Computed values

* Hf4Ge2Te3 in P63/mmc: r2SCAN+rVV10 volume per atom 24.0 A^3/atom
* titanium trihydride (TiH3) in Pnnm: r2SCAN calculated bandgap 0.00 eV
* Al3O6Rh in Cm: r2SCAN+rVV10 magnetization M 0.00 μB/atom
* vanadium(III) oxyfluoride (VOF) in Pmmn: r2SCAN+rVV10 calculated bandgap 0.94 eV
* AlCrF5Hg in Imma: r2SCAN+U magnetization M 0.00 μB/atom
* NeO4Rb2Sr in I-42d: r2SCAN volume per atom 17.7 A^3/atom
* Fe4SnV2Zn in P4/mmm: r2SCAN maximum magnetic moment on an individual atom 2.50 Bohr magnetons, μ_0M_s 0.74 T, absolute value of the spin polarization at E_F 40 %
* Ge2NiY2 in C2/m: r2SCAN volume per atom 19.7 A^3/atom